With r²SCAN, we obtain for aluminum chloride (AlCl3) [C2/m] (without spin polarization) a density ρ of 2.37 g/cc and a cohesion energy of 3.65 eV atom⁻¹. Experiment gives AlCl3 (C2/m) a density of 2.44 g/cm³ (288 to 298 K) and a cohesive energy of 333.6 kcal/mol, or 3.617 eV per atom.